Computed values

compound & system & method & remark & TS bond length of the reacting H–C pair [Å] & TS bond length of the reacting Zn–O pair [Å] & TS bond length of the reacting O–H pair [Å] & TS bond length of the reacting Zn–C pair [Å] \\
\hline
amorphous HfO$_2$ with 6.7×10¹⁴ OH/cm² & reaction O-H* + ZnEt2 → O-ZnEt* + C2H6 (ZnEt2 = diethylzinc) at a full inhibitor layer of butanethiol (bound by BuSH + OH* → C4H9S* + H2O; 3.3 per nm²), 1.19 nm² surface unit cell & r2SCAN+rVV10 & one patch of a glass that a learned potential made & 1.49 & 2.92 & 1.18 & 2.10 \\